Computed values

At the vdW-DF-cx level, Bi4SiSe7 (P-3m1) shows a ΔHf of -0.30 eV atom⁻¹.

According to HSE06 with spin-orbit coupling where it matters, at 300 K, enargite-type copper thiophosphate (carriers: holes) has a HSE06 density-of-states hole mass mdh of 1.39 m_e.

At the r2SCANh level, Mg15HgZn16S32 (I-4m2) shows a calculated E_gap with SO coupling of 3.62 eV, a theoretical density of 3.23 g/cm3 and a decomposition energy ΔEd (compound minus competing phases) of 31 meV atom⁻¹.

According to DFT-r2SCAN, a neutral Sc vacancy in ScHf6N (C2/c) has a change in net magnetic moment per vacancy of 0.23 μ_B.

According to DD-RSH-CAM, as a correction to r2SCAN, a (20-1)-oriented surface of SbB3O6 (C2) has a DD-RSH-CAM electron affinity of 2.29 eV and an ionisation energy of the most stable surface (DD-RSH-CAM) of 9.31 eV.

At the an optimally tuned hybrid (PBE-based, with a spin-orbit correction) level, CuPt-ordered Ga0.5Al0.5As shows a calculated lowest direct band gap minus fundamental band gap from the optimally tuned hybrid of 0.00 eV.

According to DFT-r2SCAN, a neutral vacancy on the lanthanum sublattice in lanthanum calcium oxyborate (Cm) has a change in net magnetic moment per vacancy of 1 μ_B.

At the DFT-HSE06 level, Ta5Al3C (P6_3/mcm) shows a calculated band-gap energy of 0.00 eV.